the dissociation of adsorbed SiH₃N(CH₃)₂ into adsorbed SiH₂N(CH₃)₂ and H on CH₂CHCH₂-precovered Ni/Si-terminated NiSi(111) (1.7 CH₂CHCH₂/nm²) (surface cell area 1.16 nm²) was studied in RPBE//rev-vdW-DF2 (remark: an adsorbed state may be short-lived; the reactant is unbound in this method, so this means little), where its activation barrier relative to the adsorbed reactant equals 0.06 eV. dissociation of adsorbed O₂ into 2 adsorbed O atoms on Cu(111) was studied in optB88-vdW//rev-vdW-DF2 (remark: the same calculation in rev-vdW-DF2 missed its lab check), where its activation barrier relative to the adsorbed reactant equals 0.08 eV and its transition-state energy referenced to the vapor-phase reactant equals -0.98 eV. Within r2SCAN+rVV10//rev-vdW-DF2, the reaction NBN* → BN* + N* on Rh(211) (remark: the same calculation in rev-vdW-DF2 missed its lab check; the barrier may be too low, as DFT didn't follow the whole path; the slab's lower magnetic state isn't used) is found to have an activation barrier relative to the adsorbed reactant of 0.58 eV. Within rev-vdW-DF2, cleavage of Ir(CO)₃* into Ir(CO)₂* and CO* on IrSi(011) terminated by Si (axis convention b < a < c) (remark: this method missed its lab check) is found to have an activation barrier relative to the adsorbed reactant of 0.51 eV. Within RPBE//rev-vdW-DF2, the reaction Al(EtCp)I2* → AlI2* + (EtCp)* on Al/Co-terminated CoAl(110) (remark: a bond is so stretched that an adsorbate may be little more than its pieces; the program warned about an electronic state; the barrier may be far too high, as the path may not begin at the reactant's lowest pose) is found to have an activation barrier relative to the adsorbed reactant of 1.39 eV. Within RPBE//rev-vdW-DF2, HN(CH₃)₂(ads) → N(CH₃)₂(ads) + H(ads) on the Mo(110) surface is found to have an activation barrier relative to the adsorbed reactant of 1.05 eV and a transition-state energy referenced to the vapor-phase reactant of 0.57 eV. Within RPBE//rev-vdW-DF2, splitting of chemisorbed CH₃CH₂CH₂C into adsorbed CH₃CH₂CHC and a hydrogen adatom on Si-terminated WSi₂(112) with the tetragonal structure is found to have an activation barrier relative to the adsorbed reactant of 1.13 eV. Within RPBE//rev-vdW-DF2, the SiH₃CH₃* fragmentation step giving CH₃* + SiH₃* on a Ti₅Si₃(0001) slab with an Si/Ti mixed termination (remark: its magnetic state may differ from rev-vdW-DF2's; the program warned about an electronic state; it probably has a faster way to split) is found to have an activation barrier relative to the adsorbed reactant of 1.29 eV.